Q: What does HSE06 on r2SCAN geometries give for an O atom (bonded to 4 In; 3.91 Å from the defect) at interstitial H (charge +1; as a hydroxyl; nearest metals In at 2.4 Å, Ga at 2.6 Å, In at 2.7 Å, In at 2.9 Å and Ga at 3.2 Å) in amorphous In-Ga oxide (In:Ga = 3:1) (remark: such values missed their lab check; a learned potential made the glass)?
A: The quadrupole coupling C_Q of ¹⁷O is 2.10 MHz.

Task: estimate the optB88-vdW//r2SCAN+rVV10 result for aniline adsorbed on bare Ru(10-10) surface (0.92 nm² cell) (remark: not checked against measurements; its electronic state is in doubt; r2SCAN+rVV10's magnetism here may be an artefact).
Answer: molecular adsorption energy (negative if bound) -2.62 eV

Task: estimate the scalar-relativistic Hartree-Fock result for an isolated neutral Fe–Se atom pair (lowest electronic state found, classical scattering by the repulsive part of the potential, by centre-of-mass energy) (remark: not checked against measurements).
Answer: momentum-transfer cross section (at 100 eV) 3.81 Å², momentum-transfer cross section (at 300 eV) 2.35 Å², momentum-transfer cross section (at 1000 eV) 1.25 Å² and momentum-transfer cross section (at 3000 eV) 0.621 Å²

Q: What does HSE06 ΔSCF on r2SCAN+rVV10 geometries give for an F atom (bonded to Si of the surface) of reacted BF3 (split into BF2 (on O) and F (on Si)) on SiO2 (amorphous, dried, strained and exposed Si, free OH: 1.4/nm²) (coverage 0.69 per nm²) (remark: not checked against measurements; one small patch, and a learned potential made the glass; the surface is metastable, as it has a lower form; other products may be lower)?
A: The core-level F 1s binding-energy shift (relative to F bonded to B in gaseous BF3) is -2.11 eV.

Q: What does r2SCAN give for LaPd2Ge2 in I4/mmm (r2SCAN structure)?
A: The mean Fermi velocity is 6.71 ×10⁵ m/s.

Q: What does ωB97M-V without VV10//ωB97X-D3(BJ) give for gaseous HfCl3(OEt) (name: trichloro(ethoxo)hafnium) (remark: not checked against measurements)?
A: The mean static electronic polarizability is 16.4 Å³.

Task: estimate the r2SCAN on r2SCAN+rVV10 geometries result for a surface O atom (bonded to 2 H; accepting 2 H bonds from O, donating an H bond to O; 0.5 Å above the adsorbate-free surface's top heavy atom) beside reacted MeCHO (bonded to the surface, from which H2O came loose) on amorphous Al2O3 with 7.2 OH per nm² (coverage 0.90 per nm²) (remark: one small patch, and a learned potential made the glass; the surface is metastable, as it has a lower form; other products may be lower).
Answer: Bader charge of O (ground state) -1.33 e and Bader charge of O (with the core hole, counting its charge) -0.80 e

Q: What does optB88-vdW//r2SCAN+rVV10 give for the reaction Mo(NtBu)2(NMe2)2 → C12H29MoN4* + H* (by C-H scission; Mo(NtBu)2(NMe2)2 = bis(tert-butylimido)bis(dimethylamido)molybdenum) on bare W(110) surface (1.48 nm² cell) (remark: r2SCAN+rVV10 missed its lab check on barriers)?
A: The activation barrier (from the adsorbed state) is 0.47 eV and the transition-state energy (relative to the separated reactants) is -4.32 eV.

Task: estimate the r2SCAN result for GaAs in F-43m (in compression along [111], other stresses relaxed).
Answer: volume change (at 12% compressive strain) -6.8 %, volume change (at 14% compressive strain) -7.5 %, volume change (at 16% compressive strain) -8.5 % and volume change (at 18% compressive strain) -9.2 %

Q: What does RPBE on r2SCAN geometries give for Ru replacing C in TiC (titanium carbide) in Fm-3m (rich limits set by the pure elements or spontaneous vacancies, ignoring other compounds) (remark: not checked against measurements)?
A: The solution energy (Ti-rich, Ru from bulk Ru) is 5.12 eV and the solution energy (C-rich, Ru from bulk Ru) is 5.62 eV.

Task: estimate the HSE06 ΔSCF on r2SCAN geometries result for an O atom (neighbours Ga at 1.82 Å (which has 4 O), Zn at 1.88 Å (4 O), Zn at 2.14 Å (4 O), In at 2.26 Å (5 O); 2.81 Å from the defect) at an O vacancy holding two H (charge 0; as two H on metals; the missing O was bonded to 2 In and 1 Ga; nearest metals Ga at 1.8 Å, In at 2.3 Å, Zn at 2.8 Å, In at 2.9 Å and Zn at 3.5 Å) in a-InGaZnO4 cooled at a rate of 270 × 10¹² K/s (remark: not checked against measurements; a learned potential made the glass; includes a lasting rearrangement of the glass).
Answer: core-level O 1s binding-energy shift (relative to its element's mean in the defect-free film) 0.42 eV

Q: What does RPBE + transition-state theory with a kT/h prefactor give for a Si dangling bond (backed by two Si and one O) near the interface of SiO2 on Si(001) (1.2 Å into the Si from interface 1, total charge 0, reaction: Si-H → H in one of that atom's back bonds) (remark: one path at one site in one model; the same calculation in HSE06 missed its lab check)?
A: The log10 of the zero-point-corrected forward rate per second (at 125 °C) is -10.3 and the log10 of the zero-point-corrected forward rate per second (at 400 °C) is -0.6.